Simulation summary

DFT (r2SCAN) predicts that the amorphous alumina/LuZr interface (remark: a learned potential made the glass; this method failed a lab check: effective work function on HfO₂) has an effective work function of 3.47 eV.